DFT results

According to DFT (PBE), P at the Ge position (P_Ge) in GeSn7 in #215 (1 in 4) (remark: doubtful) has a substitution energy of 0.24 eV.
At the DFT (PBEsol) level, Ga substituting for Si in NiSiAs in F-43m (1 in 8) shows a substitution energy of -0.33 eV.
At the MACE-MPA-0 (machine-learned potential) level, Bi at the Hf position (Bi_Hf) (next to 3 C and 3 N) in ZrHf2CN2 in #156 (1 in 8) shows a substitution energy of 6.73 eV.
According to DFT (LDA), Te substituting for Se (site 2 of 6) in MgCd4ZnSe6 in Pm (1 in 12) has a substitution energy of 0.53 eV.
According to PBE+D3(BJ), P substituting for Se in a sheet of Al2SeS (1 in 9) (remark: doubtful: it includes the strain energy of another functional's geometry) has a substitution energy of 1.88 eV.
At the PET-OMat-S (machine-learned potential) level, Cu substituting for Ru (site 2 of 2) in NbRu3 in P4/mmm (under -1.6% of biaxial strain in the (001) plane, 1 in 24) shows a substitution energy of 0.11 eV.
According to PET-MAD-S 1.6 (machine-learned potential), Nb substituting for W in WMoS2Te2 in P3m1 (1 in 4) (remark: doubtful: it includes the strain energy of another functional's geometry) has a substitution energy of -1.51 eV.
At the DFT (r2SCAN) level, Nb at the Mo position (Nb_Mo) in rhenium molybdenum oxide (ReMoO6) in #99 (1 in 4) shows a substitution energy of -2.14 eV.
At the PBE+D3(BJ) level, Bi at a substitutional site (Bi_Se) in Se (selenium) in #152 (1 in 27) shows a substitution energy of -0.04 eV.
At the vdW-DF2 level, In at the Si position (In_Si) (site 2 of 2) in SnSi2Ge3 in #156 (1 in 8) (remark: doubtful: it includes the strain energy of another functional's geometry) shows a substitution energy of 0.26 eV.
According to PET-OMat-S (machine-learned potential), Zn at the Ru position (Zn_Ru) in Ru-Co-Al compound RuCoAl2 in #225 (1 in 8) has a substitution energy of 1.07 eV.
According to DFT (PBEsol), Sb substituting for Zn in Mg4ZnO5 in R-3m (1 in 4) (remark: doubtful: two programs disagree under PBEsol) has a substitution energy of 4.55 eV.